Simulation summary

LuFe2SiC (space group Cmcm)
functional: r²SCAN
site magnetic moment (max.): 1.73 μ_B
saturation magnetisation μ_0M_s: 0.00 T
Fermi-level spin polarization magnitude: 0.00 %
magnetic energy difference ΔE = E_other − EFM (lowest-energy other order): -99 meV per magnetic atom

FeSc3O6 (space group Pna21)
functional: r2SCAN+U
site magnetic moment (max.): 3.76 μ_B
saturation magnetisation μ_0M_s: 0.00 T
magnetic energy difference ΔE = E_other − EFM (lowest-energy other order): -132 meV per magnetic atom

sodium calcium manganese silicide NaCa3Mn8Si8 (space group No. 123)
functional: GGA-PBEsol
site magnetic moment (max.): 1.83 μ_B
saturation magnetisation μ_0M_s: 0.00 T
Fermi-level spin polarization magnitude: 0.00 %
magnetic energy difference ΔE = E_other − EFM (lowest-energy other order): -19 meV per magnetic atom

erbium manganese silicide ErMnSi (space group No. 129)
functional: r²SCAN
remark: 4f moments left out
site magnetic moment (max.): 3.52 μ_B
saturation magnetisation μ_0M_s: 0.00 T
Fermi-level spin polarization magnitude: 0.00 %
magnetic energy difference ΔE = E_other − EFM (lowest-energy other order): -161.8 meV per magnetic atom

Mn2GeTaSe6 (space group No. 156)
functional: r2SCAN+rVV10
remark: the magnetic order is undecided
site magnetic moment (max.): 4.19 μ_B
saturation magnetisation μ_0M_s: 0.02 T
Fermi-level spin polarization magnitude: 11 %
magnetic energy difference ΔE = E_other − EFM (lowest-energy other order): -146 meV per magnetic atom

FePtTe3 (space group Pc)
functional: r²SCAN
site magnetic moment (max.): 3.14 μ_B
saturation magnetisation μ_0M_s: 0.00 T
magnetic energy difference ΔE = E_other − EFM (lowest-energy other order): -179 meV per magnetic atom

Ta-Os-Al compound Ta9Os15Al8 (space group No. 216)
functional: r²SCAN
site magnetic moment (max.): 0.94 μ_B
saturation magnetisation μ_0M_s: 0.00 T
Fermi-level spin polarization magnitude: 0.00 %
magnetic energy difference ΔE = E_other − EFM (lowest-energy other order): -16.1 meV per magnetic atom

manganese scandium titanium oxide MnScTiO5 (space group No. 55)
functional: r2SCAN+U
site magnetic moment (max.): 3.33 μ_B
saturation magnetisation μ_0M_s: 0.00 T
magnetic energy difference ΔE = E_other − EFM (lowest-energy other order): -22 meV per magnetic atom

manganese nickel silicide Mn3Ni2Si (space group No. 227)
functional: r²SCAN
remark: the magnetic order is undecided
site magnetic moment (max.): 3.75 μ_B
saturation magnetisation μ_0M_s: 0.65 T
Fermi-level spin polarization magnitude: 15 %
magnetic energy difference ΔE = E_other − EFM (lowest-energy other order): -1 meV per magnetic atom

manganese technetium oxide MnTcO3 (space group No. 15)
functional: r2SCAN+U
site magnetic moment (max.): 4.09 μ_B
saturation magnetisation μ_0M_s: 0.00 T
magnetic energy difference ΔE = E_other − EFM (lowest-energy other order): -184 meV per magnetic atom

Fe-Ir-Be compound FeIr2Be (space group No. 225)
functional: r²SCAN
site magnetic moment (max.): 3.28 μ_B
saturation magnetisation μ_0M_s: 0.98 T
Fermi-level spin polarization magnitude: 77 %
magnetic energy difference ΔE = E_other − EFM (lowest-energy other order): 115 meV per magnetic atom

Sc-Nb-Pd compound ScNb2Pd (space group No. 129)
functional: r²SCAN
site magnetic moment (max.): 0.35 μ_B
saturation magnetisation μ_0M_s: 0.01 T
Fermi-level spin polarization magnitude: 0.00 %
magnetic energy difference ΔE = E_other − EFM (lowest-energy other order): 27 meV per magnetic atom

Ni3MoO6 (space group C2/m)
functional: r2SCAN+U
site magnetic moment (max.): 1.64 μ_B
saturation magnetisation μ_0M_s: 0.21 T
magnetic energy difference ΔE = E_other − EFM (lowest-energy other order): -40 meV per magnetic atom

La-Th-Co compound LaTh3Co8 (space group No. 115)
functional: r²SCAN
site magnetic moment (max.): 1.51 μ_B
saturation magnetisation μ_0M_s: 0.45 T
Fermi-level spin polarization magnitude: 27 %
magnetic energy difference ΔE = E_other − EFM (lowest-energy other order): 46 meV per magnetic atom

lithium oxide LiO2 (space group No. 61)
functional: r2SCAN+rVV10
remark: the magnetic order is undecided
site magnetic moment (max.): 0.32 μ_B
saturation magnetisation μ_0M_s: 0.42 T
Fermi-level spin polarization magnitude: 100 %
magnetic energy difference ΔE = E_other − EFM (lowest-energy other order): 0.0 meV per magnetic atom

Y-Mg-Fe compound YMgFe2 (space group No. 160)
functional: r²SCAN
site magnetic moment (max.): 2.79 μ_B
saturation magnetisation μ_0M_s: 0.00 T
Fermi-level spin polarization magnitude: 0.00 %
magnetic energy difference ΔE = E_other − EFM (lowest-energy other order): -19 meV per magnetic atom